Simulation summary

| crystal | symmetry | theory | remark | result |
|---|---|---|---|---|
| GdPd$_6$Pb intermetallic | Fm$\bar{3}$m | r2SCAN meta-GGA | the magnetic order is undecided | largest atomic moment 7.03 μB; magnetisation 0.62 T; size of the spin polarisation at Fermi level 4 %; lead of parallel spins over the best other order 2 meV per magnetic atom |
| CsCl-type LaCd | Pm$\bar{3}$m | r2SCAN meta-GGA | - | largest atomic moment 0.21 μB; magnetisation 0.09 T; size of the spin polarisation at Fermi level 33 %; lead of parallel spins over the best other order 14 meV per magnetic atom |
| MnVF5 | C2/c | r2SCAN+U | - | largest atomic moment 4.16 μB; magnetisation 0.00 T; lead of parallel spins over the best other order -5.9 meV per magnetic atom |
| NaIrSbO$_6$ | P2/c | r2SCAN meta-GGA | - | largest atomic moment 0.83 μB; magnetisation 0.00 T; lead of parallel spins over the best other order -33.8 meV per magnetic atom |